Calculated properties

DFT-r2SCAN predicts that Cu substituting for Ru at the Σ5 (210)[001] symmetric tilt grain boundary in RuAl with the CsCl structure (replacing Ru at the most compressed boundary site, coverage of one solute atom per 1.19 nm²) (remark: not checked against measurements) has a solute segregation energy, referenced to a substitutional site in bulk RuAl (negative values favour segregation) of 0.33 eV.
DFT-r2SCAN gives P replacing Ru at the coincidence heterointerface of RuAl(110) and the Ti-terminated (111) face of TiN (substitutional at the most loosely packed Ru site, 1.64 nm² per solute, 13:21 supercell matching, rotation 11.3°, in-plane strain in TiN of 1.7% and -1.2%) (remark: not checked against measurements; an idealized interface, with no sites tried inside the TiN; a lower, rearranged form isn't counted) a solute segregation energy, referenced to a substitutional site in bulk RuAl (negative values favour segregation) of -0.55 eV.